Formula & Symmetry & Functional & Computed energy band gap [eV] \\
\hline
monoclinic Al2InSb3 & C2, #5 & DFT-HSE06 & 1.54 \\